DFT results

With LDA, we obtain for Pd₄NiCu₂ (space group C2/m) (remark: doubtful: it includes the strain energy of another functional's geometry) an energy of mixing ΔE_mix (reference states: Cu₂Pd₅ and Cu₂Ni₅, both in space group C2/m) of 21.78 meV/atom.